r2SCAN+rVV10 predicts that the reaction Si2H6(g) → SiH3* + SiH3* (dissociative adsorption; SiH3 goes to the Al atom and SiH3 to the As atom) at two bonded surface atoms (bare Al and bare As) on bare AlAs(110) (lateral cell size 1.36 nm²) (remark: charges from the smooth valence density) has an effective Bader charge at the TS geometry of the As atom taking part in the reaction of -1.80 e and an effective Bader charge at the TS geometry of the Al atom taking part in the reaction of 2.02 e. r2SCAN+rVV10 gives the reaction Bi(CH3)3(g) → Bi(CH3)2* + CH3* (dissociative adsorption; Bi(CH3)2 goes to the As atom and CH3 to the In atom) at two bonded surface atoms (bare In and bare As) on clean InAs(110) (1.57 nm² cell) a Bader atomic charge Q(As) of the reacting atom in the transition-state structure of -0.83 e, a Bader atomic charge Q(In) of the reacting atom in the transition-state structure of 0.88 e, a Bader atomic charge Q(Bi) of the reacting atom in the transition-state structure of 1.10 e and a Bader atomic charge Q(C) of the reacting atom in the transition-state structure of -0.42 e.